Computed values

formula	space group	theory	result
Hg2InAlCl4	Cm	GGA-PBEsol	calculated minimum direct band gap 1.126 eV
tetragonal Cs2Na2OIBr	I4mm, #107	MACE-MPA-0 (machine-learned potential)	second-order elastic constant C44 0.66 GPa; Hill-averaged Poisson ratio 0.350